DFT results

- amorphous In-Zn oxide (In:Zn = 1:5), Zn atom (bonded to 5 O; 2.50 Å from the defect) at interstitial H (charge -1; as a hydroxyl; nearest metals Zn at 2.4 Å, Zn at 2.5 Å, Zn at 2.5 Å, Zn at 2.5 Å and Zn at 2.6 Å): HSE06 on r²SCAN geometries (remark: such values missed their lab check; a learned potential made the glass; it may ionize in a larger cell; metals trap two of the electrons, and in HSE06 such forms are almost never as stable as charge +1) quadrupole coupling C_Q of ⁶⁷Zn 16.9 MHz
- reaction Co(Me-amd)2* → Co(Me-amd)* + Me-amd* on Co/Si-terminated CoSi(100), Me-amd: N,N'-dimethylacetamidinate: rev-vdW-DF2 (remark: the barrier may be far too high, as the path may not begin at the reactant's lowest pose; DFT didn't follow the whole path) Co-N distance in the transition state (breaking bond) 2.07 Å, magnitude of the transition state's imaginary frequency (rigid slab) 256 cm-1, net Bader charge on the adsorbate in the transition state -0.28 e, zero-point correction to the forward barrier -0.16 eV
- InGaZnO$_{4}$ (amorphous, low density, 4.75 g/cm³), O atom (neighbours Ga at 1.91 Å (which has 4 O), Zn at 1.95 Å (4 O), In at 2.15 Å (5 O), In at 2.49 Å (5 O); H at 2.24 Å; 2.24 Å from the defect) at interstitial H (charge 0; as H on metal; nearest metals In at 2.3 Å, In at 2.5 Å, In at 2.6 Å, Ga at 2.7 Å and In at 2.8 Å): LAK on r²SCAN geometries (remark: a learned potential made the glass; the structure isn't a minimum in HSE06; this form is never the stable one in HSE06) net s spin on the atom (in its PAW sphere) 0.003 electrons, net p spin on the atom (in its PAW sphere) 0.078 electrons
- MoBr$_{4}$⁻ + Cl dissociation channel of electron attachment to an isolated MoClBr$_{4}$ molecule: PBE0-D3(BJ)//ωB97X-D3(BJ) (remark: not checked against measurements) thermochemical threshold energy at 0 K -0.96 eV
- a-InZnO (In:Zn = 1:3), O atom (bonded to 4 Zn; 3.04 Å from the defect) at an O vacancy (charge +2; the missing O was bonded to 2 In and 1 Zn; nearest metals In at 2.3 Å, Zn at 2.3 Å, In at 2.7 Å, Zn at 2.8 Å and Zn at 2.9 Å): HSE06 on r²SCAN geometries (remark: such values missed their lab check; a learned potential made the glass; the sign means little, as η is near 1) quadrupole coupling C_Q of ¹⁷O 3.19 MHz
- anatase TiO$_{2}$, substitutional copper on the titanium site, charge -2, spin 1/2, about C2v symmetry, nucleus: Ti with 6 O at 1.83 to 2.02 Å, 2.99 Å from the atom with the most spin, mean of 4 alike: HSE06 (remark: not checked against measurements) quadrupole coupling eQVzz/h of ⁴⁷Ti -12.7 MHz, field-gradient asymmetry η 0.14
- 4H-SiC (P63mc), Bi migration by the vacancy mechanism, path: the lowest for long-range travel within one plane, on Si's site, paired with a vacancy of Si, charge -2: PBEsol (remark: a rival form or path lies close; not checked against measurements) migration volume (positive if pressure raises the barrier) 8.4 Å³
- oxygen vacancy in an W(110)/m-HfO$_{2}$(010)/W(110) electrode stack, N = 9.4×10¹³ cm⁻², m-HfO$_{2}$ site coordinated to 3 Hf, 4.4 Å from the electrode's outermost plane at interface 2: HSE06 (remark: one site in one model; only metastable here; another form of the defect shifts it differently; only its sign was checked against measurements) shift of the electron barrier (positive if the effective work function rises) -0.48 eV
- a-InGaZnO (In:Ga:Zn = 4:2:3), Zn atom (with a share of the trapped electrons; neighbours O at 1.95, 1.98 and 2.13 Å; nearest metal In at 2.72 Å; 1.77 Å from the defect) at an O vacancy (charge 0; the missing O was bonded to 3 In and 1 Zn; nearest metals Zn at 1.8 Å, In at 2.1 Å, In at 2.6 Å, In at 2.7 Å and Ga at 3.1 Å): HSE06 ΔSCF on r²SCAN geometries (remark: not checked against measurements; a learned potential made the glass) core-level Zn 2p binding-energy shift (relative to its element's mean in the defect-free film) -0.19 eV
- trimethylchlorosilane (TMCS) on a bare (100)-oriented MgO substrate, adsorbed without dissociation, 0.71/nm²: r²SCAN+rVV10 (remark: not checked against measurements; at best metastable, as a reacted form is lower in r2SCAN+rVV10) adsorption energy (negative if bound) -0.50 eV
- H at an interstitial site in amorphous In-Ga-Zn oxide (In:Ga:Zn = 1:3:2 at. ratio): r2SCAN (remark: a learned potential made the glass; not checked against measurements; the RPA puts such levels lower in energy; some of its traps are shallow in r2SCAN, and may ionise in a larger cell) standard deviation over samples of the transition level (+1/-1, between each charge's most stable site) 0.20 eV
- alpha-cristobalite SiO$_{2}$ (101) surface, single silanol coverage 4.9 /nm², reaction O-Hf(C5H5)(OH)2* + H2O → O-Hf(OH)3* + CpH (co-reactant's ligand exchange; following O-H* + HfCp(NMe2)3 → O-Hf(C5H5)(NMe2)2* + HNMe2 and then O-Hf(C5H5)(NMe2)2* + H2O → O-Hf(C5H5)(NMe2)(OH)* + HNMe2 and then O-Hf(C5H5)(NMe2)(OH)* + H2O → O-Hf(C5H5)(OH)2* + HNMe2; the grafted Hf is bonded to one O of the surface), surface supercell of 1.63 nm²: transition-state theory on HSE06-D3(BJ)//r²SCAN+rVV10 (remark: r2SCAN+rVV10 missed its lab check on barriers; a higher saddle may lie on the way) log10 of the rate of crossing the barrier in s⁻¹ (from the gas at 1 Torr, per free site, 100 °C) -5.7, log10 of the rate of crossing the barrier in s⁻¹ (from the gas at 1 Torr, per free site, 200 °C) -4.0, log10 of the rate of crossing the barrier in s⁻¹ (from the gas at 1 Torr, per free site, 300 °C) -2.9, log10 of the rate of crossing the barrier in s⁻¹ (from the gas at 1 Torr, per free site, 400 °C) -2.1, log10 of the rate constant of crossing the barrier in s⁻¹ (from the adsorbed state, 100 °C) -3.9, log10 of the rate constant of crossing the barrier in s⁻¹ (from the adsorbed state, 200 °C) -0.4